Formula; Symmetry; Case; Functional; Remark; Result; observed
LuNi₂B₂C (lutetium nickel borocarbide); I4/mmm, no. 139; +1.5% uniaxial strain along [001]; r2SCAN; -; "(ρλ)_c 9.172 10⁻¹⁶ Ω m²; E(ε) − E(0) 1.973 meV atom⁻¹; σ_uniaxial (tensile > 0) 4.383 GPa"; -
Cd₃Zn₂S₄Te; Imm2, no. 44; -; SevenNet-l3i5 (machine-learned potential); -; atomic volume 25.2 Å3/atom; -
Sr₆Bi₃I₂Br; C2/m, no. 12; -; WC; -; "harmonic mean of the directional hole effective masses 0.314 m_e; maximum zone-centre vibrational frequency of the computational cell 138.0 cm-1"; -
LaYCdZn; P4mm, no. 99; -; HSE06; without LO-TO splitting; ω_max(Γ) 137 cm-1; -
rutile WO2; P42/mnm; +1% biaxial strain in the (100) plane; revTPSS; -; D(E) averaged from about 0.2 eV below to about 0.2 eV above E_F 0.260 states/eV per atom; -
LaLu₂In₃; P4/mmm, no. 123; -; HSE06; -; ΔH_f -0.54 eV/atom; -
HfZr₃Mo₆Cr₂; R3m, no. 160; -; r2SCAN; -; "calculated density 9.027 g/cm³; mean distance to the closest neighbouring atom 2.763 angstrom; cell parameter a 5.321 angstrom; c-axis length 25.48 angstrom; average nearest-neighbor distance around Hf (CN = 16) 3.127 angstrom; average nearest-neighbor distance around Zr (CN = 16) 3.132 angstrom"; -
CaZn2GaSi; I-4m2; -; r2SCAN+SOC; -; ΔH_f -0.30 eV/atom; -
HfO₂ (hafnium oxide); Pmn2₁, no. 31; -; RS-DDH; -; calculated bandgap 5.91 eV; HfO2 (phase not stated): band gap 5.5 eV (approximate)
CsRb₂SbF₆; R3, no. 146; -; r2SCAN; -; "calculated density 4.158 g/cm³; mean distance to the closest neighbouring atom 2.350 angstrom; cell parameter a 6.901 angstrom; c-axis length 15.68 angstrom; average nearest-neighbor distance around Rb (CN = 6) 2.837 angstrom; average nearest-neighbor distance around Cs (CN = 6) 3.007 angstrom"; -
V₃C₂; R3̄c, no. 167; -; BLYP; -; atomic volume 10.7 Å3/atom; -
V2TaSn; Cmcm; -0.75% biaxial strain in the (001) plane; HSE06; -; lowest zone-center optical phonon frequency (negative if imaginary) 65.29 cm-1; -
MgTi₂O₄; Fd3̄m, no. 227; -1% uniaxial strain along [001]; LDA; -; calculated bandgap 0.00 eV; -
Sr₂Zn₂Sb₂O; P6₃/mmc, no. 194; -; AM05+U; -; effective mass of electrons 0.25 m_e; -
Na₃AgBr₃I; Pm3̄m, no. 221; -; PET-OMAD-S (machine-learned potential); -; atomic volume 26.6 Å3/atom; -
Ti5Zn; P4/mmm; -; r2SCAN; -; calculated bandgap 0.00 eV; -
Hf4Fe; I4/m; at 6 GPa; SevenNet-0 (machine-learned potential); -; lowest zone-center optical phonon frequency (negative if imaginary) 40.94 cm-1; -
AlPS₄ (aluminum thiophosphate); I222, no. 23; -; HSE06+D3(BJ); -; calculated bandgap 3.61 eV; -
Ti₂Ni₂GeSi; R3m, no. 160; -; PET-OMat-S (machine-learned potential); -; "Voigt–Reuss–Hill shear modulus 85.80 GPa; Young's modulus (Voigt–Reuss–Hill average) 216.1 GPa; elastic stiffness c11 265.7 GPa; elastic stiffness c12 93.54 GPa; elastic stiffness c13 89.58 GPa; elastic stiffness c33 269.5 GPa"; -
InGa₄PAs₄; R3m, no. 160; -; PBEsol; -; ΔH_f -0.28 eV/atom; -
HfSn₃Zr₄N₂; Fmmm, no. 69; on the lattice of HfTi3Zr4N2; PBEsol; without LO-TO splitting; ω_max(Γ) 675 cm-1; -
GaAlP2; R3m; +0.75% biaxial strain in the (0001) plane; PET-OMAD-S (machine-learned potential); -; "E(ε) − E(0) 1.244 meV atom⁻¹; mean biaxial stress (tension positive) 1.299 GPa"; -
Nb₂CuC; R3̄m, no. 166; -; HSE06; -; bulk modulus B 170 GPa; -
Pd2CuAs; Fm-3m; -; vdW-DF; -; "D(E) averaged from about 0.2 eV below to about 0.2 eV above E_F 0.398 states/eV per atom; mean Fermi velocity ⟨v_F⟩ 6.662 10⁵ m/s"; -
Co₄GaAl₃; Pmmm, no. 47; -; AM05; doubtful: it includes the strain energy of another functional's geometry; ΔH_f -0.57 eV/atom; -
Cs3TaS2Po2; Fmm2; -; PBEsol; -; "lowest zone-center optical phonon frequency (negative if imaginary) 28.40 cm-1; relative permittivity ε_r (electronic contribution, averaged over directions) 4.418; long-wavelength refractive index n_∞ averaged over polarisation directions 2.102"; -
Cd5ZnSe3STe2; Cm; -; PBEsol; -; effective mass of electrons 0.06 m_e; -
In₂S₂Se; Immm, no. 71; on the lattice of Sc2S2Se; rev-vdW-DF2; -; lowest zone-center optical phonon frequency (negative if imaginary) -67.56 cm-1; -
Ba2MgIn3; Cm; at 2 GPa; PBEsol; without LO-TO splitting; ω_max(Γ) 231 cm-1; -
Sc4S3O5; Cm; -; r2SCAN; -; ΔH_f -2.62 eV/atom; -
Ti₂HgI₃Br; Cm, no. 8; -; HSE06; -; calculated bandgap 0.37 eV; -
O1-NiO2; P-3m1; -1.6% uniaxial strain along [1-100]; HSE06+D3; doubtful: two programs disagree under rVV10; calculated min. direct gap 2.868 eV; -